First-principles data

zincblende GaAs, Se_{As}-N_{As} complex, charge +1, Cs symmetry, local vibrational mode: the 3rd highest of 3 | r²SCAN | harmonic vibrational wavenumber: 431 cm^-1 | harmonic wavenumber for a supercell of 64 lattice sites with single-k-point sampling: 438 cm^-1 | localised-mode wavenumber in the harmonic approximation for ¹⁵N rather than ¹⁴N on the defect's N site: 417 cm^-1
amorphous In-Zn oxide (In:Zn = 2:1), O atom (bonded to 1 In and 3 Zn at 2.00 to 2.18 Å), defect-free, quenched sample 8 | r2SCAN with semicore states (remark: such values missed their lab check; a learned potential made the glass) | ¹⁷O quadrupole coupling constant (C_Q): 2.44 MHz
Au at the fcc Cu Σ13 (320)[001] symmetric tilt boundary, one solute atom per 0.69 nm² | RPBE (remark: the same calculation in r2SCAN missed its lab check) | minimum segregation energy over all sites, relative to a substitutional site in bulk Cu (negative if bound): -0.50 eV
a-SiO₂ (4.1 OH/nm²), etch step (*O)2SiCl2 + Cl2(g) → (*O)SiCl3 + *OCl (Cl2 breaking the Si-O back bond; once the site has reacted with 1 HCl), at the Si that starts bonded to O at 1.60, O at 1.61, Cl at 2.03 and Cl at 2.04 Å, whose 1.61 Å bond breaks, 1.45 nm² cell | r2SCAN+rVV10 (remark: one patch of a glass that a learned potential made; one site of one small amorphous model; the surface is metastable, as it has a lower form) | HOMO level of the slab before the etch step (E_vac = 0): -7.98 eV | slab LUMO energy vs. vacuum before the reaction step: -1.63 eV
a-InGaZnO₄ (cooling rate 3 K/ps), O atom (bonded to 1 In and 2 Ga at 1.82 to 2.13 Å), defect-free, quenched sample 6 | LAK on r2SCAN geometries (remark: such values missed their lab check; a learned potential made the glass) | ¹⁷O quadrupole coupling constant (C_Q): 5.51 MHz
gaseous CF3NO, name: trifluoronitrosomethane | G0W0@ωB97X-D3(BJ)//ωB97X-D3(BJ) | IE of occupied level 1, numbered from the top with degenerate levels merged: 11.1 eV | IE of occupied level 2, numbered from the top with degenerate levels merged: 16.4 eV | IE of occupied level 3, numbered from the top with degenerate levels merged: 16.8 eV | IE of occupied level 4, numbered from the top with degenerate levels merged: 17.5 eV | IE of occupied level 5, numbered from the top with degenerate levels merged: 18.0 eV
O on C's site near the interface of SiO2 on the polar faces of 4H-SiC, 0.5 Å into the 4H-SiC from interface 1, the Si face, (0001), of 4H-SiC against SiO2, at a site bonded to 4 Si | r²SCAN (remark: one site in one model; its depth differs with its charge; the same calculation in HSE06 missed its lab check) | (+2/+1) charge transition level above the VBM of 4H-SiC: 1.06 eV | (+1/0) charge transition level above the VBM of 4H-SiC: 1.64 eV
clean monoclinic HfO₂(1̄11) surface, Si atom (in C2H6ClSi; bonded to 2 C and Cl, and to O of the surface) of reacted SiMe2Cl2 (split into C2H6ClSi (on Hf and O) and Cl (on Hf)), coverage 0.76 per nm² | PBEsol ΔSCF on r2SCAN+rVV10 geometries (remark: its lab check passed, but had no case like this; other products may be lower) | Si 2p3/2 binding energy (referenced to the vacuum level of the adsorbate-free surface, calibrated to one measured line): 107.12 eV
ZnO (space group P63mc), wurtzite structure, in uniaxial strain normal to (10-10), lateral lattice held | RPBE (remark: not checked against measurements) | ideal strength under uniaxial strain (first maximum of the true stress): 17.8 GPa | nominal tensile strain at the stress maximum: 13.5 %
(OH + H)/AlN(101̄0) (1 OH per top Al site, 1 H per top N site), etch step *Al + *NH + HF(g) + HF(g) → *Al-F + *NH-H + HF(g) (HF splitting its H-F bond over Al and NH, with a second HF as the proton's relay), 0.93 nm² cell | r2SCAN+rVV10 (remark: not checked against measurements; a higher saddle may lie on the way; other bonds change too; the saddle covers only a later part of the step; the saddle covers only part of the step; the surface is metastable, as it has a lower form) | reverse barrier height measured from the adsorbed product state: 0.07 eV
SiH₂CH₃* → CH₃* + SiH₂* on the Si/Ti-terminated C54-TiSi₂(131) surface, indexed with a < b < c | RPBE//rev-vdW-DF2 (remark: the saddle has no imaginary mode on a rigid slab) | ETS − EIS, with the adsorbed reactant as initial state: 0.60 eV
AlSb (space group No. 216), Oᵢ, neutral | GGA-PBEsol (remark: from a small supercell, whose images affect the defect strongly; rough, as an atom is too loosely held to be harmonic) | radial force constant of the shortest O–Al pair: 21.1 eV/Å² | radial force constant of the shortest O–Sb pair: 17.9 eV/Å² | bond-stretching force constant between oxygen and its 2nd closest antimony atom: 0.9 eV/Å² | k_stretch(O–Al) for the 2nd–3rd closest Al atoms to O: 0.2 eV/Å²
gas-phase dissociative ionization e⁻ + La(NMe2)2(OH) → La(NMe2)(OH)⁺ + NMe2 + 2 e⁻ | r2SCAN-D4//ωB97X-D3(BJ) (remark: not checked against measurements) | minimum energy thermochemically required for the reaction at 0 K: 7.79 eV
reaction Ir(EtCp)(CO)2* → Ir(EtCp)(CO)* + CO* on Ir(111) precovered with 5.6 NH per nm², 1.61 nm² cell | RPBE//rev-vdW-DF2 (remark: the layer rearranges into a higher form than its reference, and a lower one may exist; an adsorbate's ring lies on the surface, and has nearly left its metal; the layer has a lower arrangement that the search missed; the barrier may be too high, as the path starts above the reactants' lowest state; the search may have missed a lower arrangement of the layer) | ETS − EIS, with the adsorbed reactant as initial state: 0.83 eV
(OH + H)/GaN(101̄0) at full coverage (one OH atop each surface Ga, one H atop each surface N), band of the symmetric Ga-N stretch of NH bonded to three Ga (7 modes per cell), 1.0 nm² cell | GGA-PBEsol (remark: less sure, as it couples to atoms that were held) | intensity-weighted centroid of the harmonic frequencies: 488 cm^-1
reaction 5 MoOCl4(g) + 4 Si2Cl6(g) + 17 H2(g) → Mo5Si3(s) + 5 SiCl4(g) + 24 HCl(g) + 5 H2O(g) | ωB97M(2) with measured sublimation enthalpies and rev-vdW-DF2's formation energy of the solid (remark: the same calculation in ωB97M-V missed its lab check) | ΔHr at 298 K: -3.08 eV
Si(110):H (1 H per top Si), etch step (*Si)(*SiH)2Si• + F2(g) → (*Si)(*SiH)2SiF + F(g) (the dangling bond taking F from F2), 1.25 nm² cell | rev-vdW-DF2//r2SCAN+rVV10 (remark: not checked against measurements; other bonds change too) | net energy change from isolated reactants to isolated products: -3.66 eV | reaction energy ΔEr (free reactants to adsorbed products, desorption excluded): -7.46 eV | desorption energy of the gas-phase product: 3.80 eV
amorphous-phase In₂O₃, In atom (bonded to 5 O; 3.99 Å from the defect) at an O vacancy (charge 0; the missing O was bonded to 4 In; nearest metals In at 1.7 Å, In at 2.2 Å, In at 2.3 Å, In at 2.6 Å and In at 3.8 Å) | r²SCAN (remark: not checked against measurements; a learned potential made the glass; it may ionize in a larger cell; includes a lasting rearrangement of the glass; with the core hole its sign may differ) | initial-state In 1s core-level binding energy shift relative to the In average in the defect-free film: 0.04 eV | defect-induced initial-state shift in the In 1s binding energy of the same atom: -0.06 eV
(2×1)-reconstructed Ge(100) surface with each dimer capped by one SH and one H and all SH on the same side of the row, band of the bend of SH bonded to Ge (3 modes per cell) at the reacting site before the step S-H* + Hf(NMe2)4 → S-Hf(NMe2)3* + HNMe2, 1.3 nm² cell | GGA-PBEsol (remark: not checked against measurements; rough, from few k-points) | in-plane IR intensity per cell (x + y): 430 km/mol
gaseous GaCl2(OH2), name: aquadichlorogallium | binary-encounter-Bethe (BEB) theory on Hartree-Fock orbitals with an ωB97M-V threshold (remark: this method missed its lab check) | total electron ionization (EI) cross-section maximum: 11.3 Å²
c-BN, Znᵢ, neutral, 1e20 defects/cm³, 300 K, relaxation-time approximation | HSE06 (partly with r2SCAN force constants) + T-matrix and Boltzmann transport (remark: the same calculation in r2SCAN missed its lab check; from a small supercell, whose images affect the defect strongly) | phonon frequency at 50% cumulative lattice thermal conductivity: 10 THz | Λph at 50% cumulative κph: 70 nm
metathesis reaction SiHCl₃ + In(CH₃)₃ → SiHCl₂CH₃ + In(CH₃)₂Cl in the gas phase | ωB97M-V//ωB97X-D3(BJ) | Eckart tunneling correction factor for the highest transition state at 100 °C: 1 | Eckart tunneling correction factor for the highest transition state at 200 °C: 1 | Eckart tunneling correction factor for the highest transition state at 300 °C: 1 | Eckart tunneling correction factor for the highest transition state at 400 °C: 1
gaseous tBuCOOH, name: pivalic acid | binary-encounter-Bethe (BEB) theory on G0W0 levels//ωB97X-D3(BJ) (remark: not checked against measurements) | total cross section for ionization by electron impact at 12 eV: 0.105 Å² | total cross section for ionization by electron impact at 15 eV: 1.28 Å² | total cross section for ionization by electron impact at 20 eV: 4.72 Å² | total cross section for ionization by electron impact at 30 eV: 10.1 Å² | total cross section for ionization by electron impact at 50 eV: 15.0 Å² | total cross section for ionization by electron impact at 70 eV: 16.3 Å²
amorphous mixed oxide of indium, gallium and zinc in the atomic proportions 4:1:1, O atom (bonded to 4 In; 2.68 Å from the defect) at an O vacancy (charge 0; the missing O was bonded to 4 In; nearest metals In at 2.0 Å, In at 2.1 Å, In at 2.5 Å, In at 2.7 Å and Ga at 3.4 Å) | r²SCAN (remark: not checked against measurements; a learned potential made the glass; with the core hole its sign may differ) | initial-state O 1s core-level binding energy shift relative to the O average in the defect-free film: 0.24 eV | defect-induced initial-state shift in the O 1s binding energy of the same atom: 0.31 eV
intermediate in the aqueous cleavage of the Si-Si bond of SiH(OSiH3)2-SiH3 (a cluster model of silicon's native oxide) by HF with H3O⁺, 3 further explicit waters, etchant at 1 mol/L, its parts already together, associative path; at this point: adduct | ωB97M-V/SMD//B3LYP-D4 | Wiberg bond order between the central Si and the leaving Si: 0.93 | intrinsic atomic orbital partial charge on the central silicon atom: 1.22 e | intrinsic atomic orbital (IAO) charge of the departing silicon: 0.32 e | WBI of the newly formed Si–F bond: 0.34
hydroxylated α-Al2O3(0001), with 15.3 bridging OH per nm², reaction O-H* + SiBr4 → O-SiBr3* + HBr (first ligand exchange), 1.37 nm² cell | r2SCAN+rVV10 | ZPE correction to the activation energy relative to the adsorbed state: -0.04 eV | ZPE(TS) − ZPE(separated reactants): -0.03 eV | zero-point vibrational energy (ZPVE) correction to the adsorption energy prior to reaction: 0.01 eV | zero-point energy correction to the reaction energy (separated reactants to separated products): -0.14 eV
monolayer SnSSe on monolayer ZrS₂, S-Sn-Se from the bottom, in the stacking halfway between AbC AcB and AbC BaC, sites lettered from the bottom, anions in capitals, strained to a common lattice | HSE06-D3(BJ) on r2SCAN+rVV10 geometries (remark: not checked against measurements) | ΔV (top vacuum − bottom vacuum): 321.1 mV
cubic diamond (C), Va_{C}-Si_{C} complex, charge -1, spin 1/2, about C2h symmetry, nucleus: C with 3 C at 1.52 to 1.56 Å and 1 Si at 1.95 Å, 2.68 Å from the atom with the most spin, mean of 2 alike | DD-PBE0 on HSE06 geometries | carbon-13 contact hyperfine coupling: -7.48 MHz | dipolar part of the ¹³C hyperfine interaction, (A∥ − A_iso)/2: -0.36 MHz | Voronoi spin population of the atom: -0.003 electrons
vitreous SnO₂, reaction Sn-O + NH3 → Sn-NH2 + H-O of one molecule with one Sn-O bond, at one 2.05 Å bond picked for a low transition state, with the attacked Sn bonded to 5 O, and the leaving O to 3 Sn at angles of 106° and 126° to the bond | r2SCAN+rVV10 (remark: not checked against measurements; a learned potential made the glass; other bonds change too; the search is unsure in glasses with a metal) | encounter complex energy relative to the infinitely separated molecule and glass: -0.35 eV
Si₀.₂₅Ge₀.₇₅(001)-2×1:H (termination intact outside the reaction site), band of the antisymmetric B-H stretch of BH2 bonded to two Si (one mode per cell) at the reacting site after the step B2H6(g) → BH3* + BH3(g) (at the two atoms of one dimer (bare Si and bare Si)), 2.5 nm² cell | r2SCAN+rVV10 (remark: the product may have lower forms) | ω_harm: 2598 cm^-1 | band position with Morse anharmonic correction: 2495 cm^-1 | harmonic frequency with H replaced by D: 1943 cm^-1
wet-chemical oxidation of the silicon–germanium bond in Si(OH)₃–Ge(SiH₃)₃ (SiGe cluster model) by aqueous peracetic acid, 3 further explicit waters, etchant at 1 mol/L, multistep oxidation | ωB97M-V/SMD//B3LYP-D4 (remark: this method missed its lab check; ωB97M-V's barriers for Ge and SiGe are far above those from measured etch rates) | electronic part (gas phase) of the Gibbs activation barrier at 25 °C: -16.7 kJ/mol | implicit solvation contribution to the free energy barrier at 25 °C: 17.6 kJ/mol | ZPE contribution to ΔG‡ at 25 °C: 11.2 kJ/mol | thermal enthalpy contribution to the Gibbs free energy of activation at 25 °C: -6.0 kJ/mol | −TΔS‡ at 25 °C: 68.0 kJ/mol
ordered Hf₀.₅Zr₀.₅O₂ (space group No. 7), Sr_{Hf}-La_{Zr} complex, polar orthorhombic phase, Hf and Zr in alternate (001) planes, charge 0, spin 1/2, about C1 symmetry, nucleus: Zr with 7 O at 2.11 to 2.19 Å, 2.14 Å from the atom with the most spin | HSE06 (remark: the defect's images may have set the spin's place; the isotropic part is numerically unsure by about 3 MHz; the isotropic part lacks core polarization) | ⁹¹Zr principal hyperfine coupling constant of smallest magnitude: 8.55 MHz | zirconium-91 principal hyperfine coupling (intermediate in magnitude): 8.73 MHz | largest-magnitude principal value of the ⁹¹Zr hyperfine tensor: 9.57 MHz